K₂Pd₃S₄ (Fddd) was studied in r2SCAN, where its ε∞ (r2SCAN) equals 6.52.

Within r2SCAN, SrAs₂S₄ (P1) is found to have an ε∞ (r2SCAN) of 6.07.

zinc blende beryllium polonide was studied in r2SCAN, where its ε∞ (r2SCAN) equals 8.38.

Ag₂CdSiTeS₃ (Cm) was studied in r2SCAN, where its ε∞ (r2SCAN) equals 6.75.

Nb₃TeI₇ (R3m) was studied in r2SCAN, where its ε∞ (r2SCAN) equals 7.93.

Within r2SCAN, Ba₃Mo₂O₉ (R-3c) is found to have an ε∞ (r2SCAN) of 4.19.

SnWO4 (Pnna) was studied in r2SCAN, where its ε∞ (r2SCAN) equals 6.39.

Within r2SCAN, Cu₂ZnSiSeS₃ (Cm) is found to have an ε∞ (r2SCAN) of 7.11.